Calculations on the reaction SiH2Br2(g) → SiH2Br* + Br* (dissociative adsorption) at the two atoms of one dimer (bare Si and bare Si) on otherwise H-covered Si(001)-2×1 (2.36 nm² cell) with HSE06-D3(BJ)//r2SCAN+rVV10 with a ωB97M-V cluster correction (remark: r2SCAN+rVV10 missed its lab check on barriers) yield an activation barrier (from the adsorbed state) of 0.06 eV, a transition-state energy (relative to the separated reactants) of -0.56 eV, a reverse barrier of 2.14 eV and an overall barrier (largest rise from any state to a later one) of 0.06 eV.
With HSE06-D3(BJ)//r2SCAN+rVV10, we obtain for the reaction O-H* + SiMe3(NMe2) → O-SiMe3* + HNMe2 (SiMe3(NMe2) = (dimethylamino)trimethylsilane) on amorphous SiO2 film surface with an areal OH density of 4.1/nm² (1.45 nm² cell) (remark: r2SCAN+rVV10 missed its lab check on barriers; one patch of a glass that a learned potential made; the saddle may be that of another motion; the slab has a lower form) an activation barrier (from the adsorbed state) of 0.64 eV and a transition-state energy (relative to the separated reactants) of -0.54 eV.
Calculations on the reaction [C4H10N]H* + RuO4 → [C4H10N]ORuO2(OH)* at a full inhibitor layer of butylamine (bound by BuNH2 → C4H11N*; 1.7 per nm²), less one molecule per cell, on amorphous Si3N4 with 4.3 NH2 and 4.3 NH per nm² (1.16 nm² cell) with optB88-vdW//r2SCAN+rVV10 (remark: not checked against measurements; a higher saddle may lie on the way; a lower path may exist; an unconfirmed saddle; its edge-sharing tetrahedra may be unusually reactive; one patch of a glass that a learned potential made; the adsorbed precursor is ionized, so this holds only at about one per cell; the slab has a lower form) yield an activation barrier (from the adsorbed state) of 1.09 eV.
With HSE06-D3(BJ)//r2SCAN+rVV10, we obtain for the reaction C4H12NSi* + H2O → C4H13NOSi + H* at a full inhibitor layer of bis(dimethylamino)dimethylsilane (bound by SiMe2(NMe2)2 + H* → SiC4H12N* + C2H7N; 1.7 per nm²) on amorphous HfO2 film surface with an areal OH density of 6.7/nm² (1.19 nm² cell) (remark: r2SCAN+rVV10 missed its lab check on layers' densities and losses; one patch of a glass that a learned potential made; the saddle covers only part of the step) an activation barrier (from the adsorbed state) of 1.57 eV and a transition-state energy (relative to the separated reactants) of 0.97 eV.
Calculations on the etch step (*Ge)2(*GeH)SiF + HF(g) → (*Ge)2SiF2 + *GeH2 (HF breaking the Si-Ge dimer bond) on Si0.5Ge0.5(100) 2×1 with a single H bonded to each dimer atom (at a site where one Si atom starts bonded to F at 1.61, Ge at 2.38, Ge at 2.39, Ge at 2.45 Å, 1.22 nm² cell) with HSE06-D3(BJ)//r2SCAN+rVV10 (remark: r2SCAN+rVV10 missed its lab check on barriers; one random arrangement of the alloy) yield an activation barrier (from the adsorbed state) of 1.42 eV, a transition-state energy (relative to the separated reactants) of 1.15 eV and a reverse barrier of 2.43 eV.
Calculations on the reaction C3H7O* → C3H6O + H* at a full inhibitor layer of isopropanol (bound by iPrOH → C3H7O* + ½ H2; 3.8 per nm²) on bare Ru(0001) (1.57 nm² cell) with optB88-vdW//r2SCAN+rVV10 (remark: r2SCAN+rVV10 missed its lab check on layers' densities and losses; a higher saddle may lie on the way) yield an activation barrier of 0.92 eV.
With HSE06-D3(BJ)//r2SCAN+rVV10, we obtain for the reaction AsCl3(g) → AsCl2* + Cl* (dissociative adsorption) at two bonded surface atoms (bare Ge and bare Ge) on hydrogen-passivated germanium (110) surface outside the reaction site (1.36 nm² cell) (remark: r2SCAN+rVV10 missed its lab check on barriers) an activation barrier (from the adsorbed state) of 0.14 eV, a transition-state energy (relative to the separated reactants) of -0.56 eV, a reverse barrier of 1.81 eV and an overall barrier (largest rise from any state to a later one) of 0.14 eV.